[RPBE on r2SCAN+rVV10 geometries] a shorted capacitor of polar (Pca21) Hf0.5Zr0.5O2 (001) between W(110) electrodes, 8 cation planes thick, ordered alloy, bcc W strained to fit the film, abrupt single-domain model, polarization counted from cubic fluorite, with 1 O removed for each outermost cation at its top interface, polarized away from the top interface (remark: not checked against measurements): electric field in the film perpendicular to the interfaces (positive in the polarisation direction) = 2.1 MV/cm
[LDA on r2SCAN+rVV10 geometries] ferroelectric Pca2_1 Hf0.5Zr0.5O2(001) film sandwiched between Mo(110) electrodes under short-circuit conditions, 8 cation planes thick, ordered alloy, bcc Mo strained to fit the film, abrupt single-domain model, polarization counted from cubic fluorite (remark: not checked against measurements): electric field in the film perpendicular to the interfaces (positive in the polarisation direction) = -1.2 MV/cm
[LDA on r2SCAN+rVV10 geometries] a shorted capacitor of tetragonal (P4mm) PbTiO3 (001) between Pt(001) electrodes, 17 cation planes thick, ending in TiO2, at -3% biaxial strain, fcc Pt strained to fit the film, abrupt single-domain model (remark: not checked against measurements): electric field in the film perpendicular to the interfaces (positive in the polarisation direction) = 0.7 MV/cm
[r2SCAN+rVV10] ferroelectric Pca2_1 Hf0.5Zr0.5O2(111) film sandwiched between Ru(0001) electrodes under short-circuit conditions, 6 cation planes thick, ordered alloy, hcp Ru strained to fit the film, abrupt single-domain model, polarization counted from cubic fluorite, with Nb in place of all the outermost cations and 1/2 O added for each outermost cation at its top interface, polarized toward the top interface (remark: not checked against measurements; the film became distorted at an interface): electric field in the film perpendicular to the interfaces (positive in the polarisation direction) = -1.0 MV/cm
[TASK on r2SCAN+rVV10 geometries] TiN/o-Hf0.5Zr0.5O2/TiN stack in short circuit ((001)-oriented Pca2_1 film, Ti-terminated (111) electrodes), 8 cation planes thick, ordered alloy, rock-salt TiN strained to fit the film, abrupt single-domain model, polarization counted from cubic fluorite, with 1/6 O removed for each outermost cation at its top interface, polarized away from the top interface (remark: not checked against measurements; the film became distorted at an interface): electric field in the film perpendicular to the interfaces (positive in the polarisation direction) = -2.3 MV/cm
[LDA on r2SCAN+rVV10 geometries] (0001)-oriented wurtzite AlN between shorted (111)-oriented platinum electrodes, 10 cation planes thick, fcc Pt strained to fit the film, abrupt single-domain model (remark: not checked against measurements; an electrode reconstructed): electric field in the film perpendicular to the interfaces (positive in the polarisation direction) = 0.0 MV/cm
[RPBE on r2SCAN+rVV10 geometries] short-circuited NbN(111)/Al0.67Sc0.33N(0001)/NbN(111) capacitor with a wurtzite film and Nb-terminated electrodes, 8 cation planes thick, ordered alloy with zigzag chains of the rarer cation, rock-salt NbN strained to fit the film, abrupt single-domain model (remark: not checked against measurements; the electrode is strained by up to 5.0%; a band edge may be pinned at the Fermi level): electric field in the film perpendicular to the interfaces (positive in the polarisation direction) = -3.4 MV/cm
[r2SCAN+rVV10] ferroelectric Pca2_1 Hf0.5Zr0.5O2(001) film sandwiched between Al(111) electrodes under short-circuit conditions, 8 cation planes thick, ordered alloy, fcc Al strained to fit the film, abrupt single-domain model, polarization counted from cubic fluorite (remark: not checked against measurements; the electrode is strained by up to 6.9%): electric field in the film perpendicular to the interfaces (positive in the polarisation direction) = 0.1 MV/cm
[RPBE on r2SCAN+rVV10 geometries] wurtzite Al0.67Sc0.33N(0001) capacitor with W-terminated WN(0001) electrodes under short-circuit boundary conditions, 8 cation planes thick, ordered alloy with zigzag chains of the rarer cation, NiAs-type WN strained to fit the film, abrupt single-domain model (remark: not checked against measurements): electric field in the film perpendicular to the interfaces (positive in the polarisation direction) = 5.0 MV/cm
[LDA on r2SCAN+rVV10 geometries] MFM capacitor of tetragonal (P4mm) BaTiO3 (001) with its TiC(001) top and bottom electrodes shorted, 17 cation planes thick, ending in BaO, rock-salt TiC strained to fit the film, abrupt single-domain model (remark: not checked against measurements; the electrode is strained by up to 8.2%; carriers spilled into the film in r2SCAN+rVV10, so barriers and fields reflect a pinned band edge, not the interface): electric field in the film perpendicular to the interfaces (positive in the polarisation direction) = 0.6 MV/cm